C15 NbCr2 by rVV10 -> lattice constant a 6.982 Å; vs experiment: a = 6.98 Å (C15)